DFT results

At the HSEsol level, CaNiO2 (Pmmn) (at 2 GPa) shows a largest spin moment on one atom of 1.718 μB.

At the RPA@r2SCAN level, SnTe (I4/mmm) shows a formation energy of -0.20 eV per atom. Experiment gives SnTe (Fm-3m) a formation enthalpy of -14.5 kcal/mol (298 K).